{"compound": "YPtGe", "space_group": "P-6m2", "method": "r2SCAN", "mean Bader charge (Y) [e]": 1.81, "mean Bader charge (Pt) [e]": -1.43, "mean Bader charge (Ge) [e]": -0.38}
{"compound": "KPu2F8", "space_group": "C2/m", "method": "r2SCAN+U", "magnetisation [T]": 0.63, "spin polarisation at Fermi level [%]": 100}
{"compound": "SrSn5", "space_group": "Immm", "method": "r2SCAN", "states at Fermi level with spin-orbit coupling [per eV per atom]": 0.40}
{"compound": "Y5Ni2Te2", "space_group": "Cmcm", "method": "r2SCAN+rVV10", "permittivity at 633 nm (ε1)": 1.7, "permittivity at 633 nm (ε2)": 11}